* Zn4SeS3 [P-43m], Sb on Zn's site, an ordered alloy: DD-RSH-CAM Sb–S nearest-neighbour bond length for charge +3 2.37 Å, off-centre displacement of the Sb atom at charge +3 0.06 Å, Sb–S nearest-neighbour bond length for charge +2 2.50 Å, off-centre displacement of the Sb atom at charge +2 0.07 Å, Sb–S nearest-neighbour bond length for charge +1 2.57 Å, off-centre displacement of the Sb atom at charge +1 0.45 Å